| compound | space group | case | method | remark | log10 of the vacancies per host atom needed to trap half of the F (100 °C) | log10 of the vacancies per host atom needed to trap half of the F (400 °C) | log10 of the vacancies per host atom needed to trap half of the F (800 °C) |
|---|---|---|---|---|---|---|---|
| ZrC | Fm-3m | F bound to the Zr vacancy | r2SCAN | not checked against measurements; the lone vacancy reconstructs, with host C displaced off the lattice sites | -60.9 | -33.4 | -20.7 |
| Ni2Al3 | P-3m1 | F bound to the Ni vacancy | PBEsol on rescaled r²SCAN geometries | not checked against measurements | -13.2 | -7.5 | -4.8 |